DFT (LDA) predicts that Zr replacing Ta (site 2 of 2) in MoWTa₂O₁₁ (R3m) (on 1 of 4 sublattice sites) has a computed largest energy gap near the Fermi level of 2.442 eV and a computed ε(lowest unoccupied) − ε(highest occupied) of 0.000 eV.
r2SCAN+rVV10 predicts that Cd substituting for Al in Ga2AlN3 (Cc) (1 in 6) has a total spin moment m_s of the cell of 1 μB and a maximum atom-resolved spin moment of 0.189 μB.
r2SCAN+D3(BJ) gives a two-dimensional (2D) nanosheet of BiSBr (bismuth sulfobromide) (P2₁/m) (number of layers: 2) a conduction band minimum below the vacuum level of 4.84 eV.
DFT (PBEsol) gives a (010)-oriented surface of β-silver gallium oxide (t_film = 14.2 Å) a conduction band minimum below the vacuum level of 6.43 eV.
DFT (r2SCAN) predicts that a neutral Al vacancy (site 2 of 3) in Al₅Co₆Ti (Cmmm) (36-atom host supercell) has a mean density of states in a window of roughly ±0.4 eV centred on E_F of 0.436 states/eV per atom.
hybrid DFT (HSE06) gives the (11-20) surface of YScCu2O4 (P-3m1) (5.0 Å film) a computed minimum vertical band gap of 3.229 eV.
hybrid DFT (HSE06) predicts that Ag replacing Hg (site 1 of 2) in Hg₂CuBS₄ (I4̄) (on 1 of 8 sublattice sites) has a computed ε(lowest unoccupied) − ε(highest occupied) of 0.000 eV.
DFT (LDA) gives HfTiSnS6 (Cm) an effective mass of electrons of 0.71 mₑ.